* Ti2Au2C (space group R-3m): r2SCAN formation energy -0.65 eV/atom
* K2ThPbSeS3 (space group Pm): PBEsol+SOC (remark: doubtful: it includes the strain energy of another functional's geometry) formation energy -1.35 eV/atom
* Si₃Sb₄ (space group Fd3̄m): PBEsol+D3(BJ) formation energy 0.35 eV/atom
* Sb2O2Se (space group I4/mmm): r2SCAN formation energy -0.93 eV/atom
* Ti3Co4Zn (space group R-3m): MACE-MPA-0 (machine-learned potential) formation energy -0.40 eV/atom
* caesium telluride (space group Fm3̄m): PET-OMat-S+D3(BJ) (machine-learned potential) formation energy -1.03 eV/atom [experimental value: Cs2Te (Pnma): formation enthalpy -361.42 kJ/mol (solution calorimetry)]
* Zn₂SeS (space group R3m): optB88-vdW (remark: doubtful: it includes the strain energy of another functional's geometry) formation energy -0.41 eV/atom
* CaRh₃GaGe (space group P6̄m2): HSE06 formation energy -0.86 eV/atom
* SnHfO₃ (space group R3m), initially R3c: r2SCAN formation energy -2.70 eV/atom
* selenium(VI) oxide (space group R3̄c): LDA (remark: doubtful: it includes the strain energy of another functional's geometry) formation energy -0.54 eV/atom [experimental value: SeO3 (P-421c): formation enthalpy -39.9 kcal/mol (298 K)]
* Al₂Sc₃N₅ (space group C2/m): r²SCAN+rVV10 (remark: doubtful: it includes the strain energy of another functional's geometry) formation energy -1.89 eV/atom
* Cd₂SnS₄ (space group I4̄2m): r2SCAN formation energy -0.66 eV/atom
* Cs₃AgF₄ (space group Immm): r2SCAN formation energy -2.42 eV/atom
* SrMgPO₄F (space group C2/c): HSE06 formation energy -3.09 eV/atom
* Hf₂NbInC (space group P4/mmm): LDA formation energy -0.45 eV/atom
* tin(IV) selenide (space group R3̄m): RPA@r²SCAN formation energy -0.43 eV/atom [experimental value: SnSe2 (P-3m1): formation enthalpy -125 kJ/mol (298 K)]